Computed values

| Formula | Space group | System | Method | Energy of adsorption of CO from the Heyd–Scuseria–Ernzerhof (HSE06) functional [eV] |
|---|---|---|---|---|
| Ag2AlBSe4 | I-4, #82 | (110) face | the study of adsorption in HSE06 (starting from r2SCAN's structures) | -1.23 |
| CuFeS2 (copper iron sulfide) | Pna21, #33 | (100) face, slab: large | the study of adsorption in HSE06 (starting from r2SCAN's structures) | -0.57 |
| ThGeS4 | I41/a, #88 | (101) face | the study of adsorption in HSE06 (starting from r2SCAN+rVV10's structures) | -0.51 |
| SrCuSbS3 | Pmn21 | (110) surface, slab: large | the study of adsorption in HSE06 (starting from r2SCAN+rVV10's structures) | -0.55 |